2H-MoTe2 (space group P63/mmc), interstitial K by r2SCAN+rVV10 → Bader charge of the K atom (defect charge +1) 0.69 e
alpha-tellurium dioxide, K-for-Te substitution by r2SCAN meta-GGA → Bader charge of the K atom (defect charge +1) 0.87 e, Bader charge of the K atom (defect charge -1) 0.86 e, Bader charge of the K atom (defect charge -3) 0.84 e